{"compound": "N_O in a-InGaZnO4 (cooling rate 270 K/ps)", "system": "at an O site originally bonded to Ga at 1.84 Å, Zn at 1.98 Å, Zn at 2.15 Å, In at 2.20 Å", "method": "HSE06 (relaxed in HSE06)", "remark": "a learned potential made the glass; not checked against measurements, and a related check on crystals missed; one site in one model", "E_CBM - E(+/0) [eV]": 1.32, "E_CBM - E(0/-) [eV]": 1.05, "E(+/-) - E_VBM [eV]": 1.36, "E(+/0) - E_VBM [eV]": 1.22, "E(0/-) - E_VBM [eV]": 1.49}